Computed values

Q: What does PBEsol on HSE06 geometries give for titanium incorporated on the silicon sublattice in β-silicon nitride (charge -2, spin 1, about Cs symmetry, nucleus: N with 3 Si at 1.72 to 1.76 Å, 3.25 Å from the atom with the most spin)?
A: The ¹⁴N Fermi contact hyperfine constant is 5.07 MHz, the dipolar hyperfine coupling T of ¹⁴N (A∥ = A_iso + 2T) is 0.38 MHz, the quadrupolar coupling constant CQ for nitrogen-14 is -2.12 MHz and the spin density integrated over the atom's Voronoi cell is 0.026 electrons.

Task: estimate the PBEsol on HSE06 geometries result for Ni on Ga's site in wurtzite GaN [P63mc] (charge -1, spin 1, about C1 symmetry, nucleus: N with 3 Ga at 1.90 to 1.92 Å and 1 Ni at 2.01 Å, 2.01 Å from the atom with the most spin, the lower in isotropic coupling's size of 2 such).
Answer: ¹⁴N Fermi contact hyperfine constant 6.93 MHz, dipolar hyperfine coupling T of ¹⁴N (A∥ = A_iso + 2T) 2.42 MHz, quadrupolar coupling constant CQ for nitrogen-14 -0.67 MHz and spin density integrated over the atom's Voronoi cell 0.110 electrons